## low quartz SiO2(10-10) with 7.6 vicinal silanols per square nanometre, etch step (*O)3Si(OH) + HF(g) + H2O(g) → (*O)2SiF(OH) + *OH + H2O(g) (HF breaking the Si-O back bond, with H2O as the proton's relay), 1.31 nm² slab model
rev-vdW-DF2//r²SCAN+rVV10 results
remark: not checked against measurements
coadsorption energy E_coads of both reactant molecules (negative = bound): -1.35 eV
energy of reaction for infinitely separated reactants and products: 0.38 eV
E(separated products) − E(separated reactants) at the best site found: -0.36 eV
adsorbed product complex energy with respect to the isolated reactants: -0.07 eV